Simulation summary

Task: estimate the r²SCAN result for Li$_4$SrCaSi$_2$O$_8$ in No. 57.
Answer: O rms displacement from equilibrium along a, ⟨u_a²⟩^(1/2), at 298 K 0.079 Å, square root of the b-axis mean-square displacement of O at 298 K 0.083 Å and rms vibrational amplitude of oxygen in the c direction at 298 K 0.084 Å

Task: estimate the r²SCAN result for YZr$_5$O$_{12}$ in No. 1.
Answer: O rms displacement from equilibrium along a, ⟨u_a²⟩^(1/2), at 298 K 0.081 Å, square root of the b-axis mean-square displacement of O at 298 K 0.077 Å and rms vibrational amplitude of oxygen in the c direction at 298 K 0.079 Å

Task: estimate the r²SCAN+U result for YBi$_2$FeO$_6$ in No. 146.
Answer: rms vibrational amplitude of oxygen in the c direction at 298 K 0.102 Å and rms thermal displacement of O atoms normal to the c axis at 298 K 0.100 Å

Task: estimate the r²SCAN result for NaSm$_2$IrO$_6$ in No. 14.
Answer: Ir rms displacement from equilibrium along a, ⟨u_a²⟩^(1/2), at 298 K 0.060 Å, square root of the b-axis mean-square displacement of Ir at 298 K 0.057 Å, rms vibrational amplitude of iridium in the c direction at 298 K 0.060 Å, O rms displacement from equilibrium along a, ⟨u_a²⟩^(1/2), at 298 K 0.089 Å, square root of the b-axis mean-square displacement of O at 298 K 0.081 Å and rms vibrational amplitude of oxygen in the c direction at 298 K 0.091 Å